Calculations on Ca₂H₃Br (P3̄m1, No. 164) with DFT-HSE06 yield a computed bandgap energy of 2.5 eV. Calculations on Ba5Zn2Sn (I4/mcm) with DFT-r2SCAN yield a computed bandgap energy of 0.0 eV. Calculations on the lanthanum yttrium antimonide LaY₅Sb₆ (C2/m, No. 12) with r²SCAN+rVV10 yield a computed bandgap energy of 0.0 eV. Calculations on C₁₄H₁₆N₂O₂ (P2₁, No. 4) with DFT-HSE06 yield a computed bandgap energy of 4.2 eV. With DFT-HSE06, we obtain for the rubidium uranium plutonium oxide RbUPuO₆ (C2/m, No. 12) a computed bandgap energy of 2.5 eV. With DFT-HSE06, we obtain for the sodium manganese tin sulfide Na₂Mn₂SnS₆ (C2/m, No. 12) a computed bandgap energy of 1.8 eV. With DFT-r2SCAN, we obtain for NaTb(SO₄)₂·H₂O (P3₁21, No. 152) (remark: 4f levels left out) a computed bandgap energy of 6.7 eV. Calculations on K₂VBr₄Cl₂ (C2/m, No. 12) with DFT-HSE06 yield a computed bandgap energy of 1.8 eV.